HSE06 gives a zirconium-site vacancy in monoclinic ZrO2 [P2_1/c, no. 14] (charge -3, spin 1/2, about C1 symmetry, nucleus: Zr with 7 O at 1.92 to 2.32 Å, 2.12 Å from the atom with the most spin) (remark: this charge is never the stable one; the isotropic part lacks core polarization) a ⁹¹Zr anisotropic hyperfine coupling constant b (A∥ = a + 2b) of -1.40 MHz.

PBEsol on HSE06 geometries gives a zirconium-site vacancy in HfZrO4 [Pc, no. 7] (polar orthorhombic phase, Hf and Zr in alternate (001) planes, charge -3, spin 1/2, about C1 symmetry, nucleus: Zr with 7 O at 2.01 to 2.28 Å, 2.13 Å from the atom with the most spin) (remark: this charge is never the stable one; the isotropic part lacks core polarization) a ⁹¹Zr anisotropic hyperfine coupling constant b (A∥ = a + 2b) of -1.59 MHz.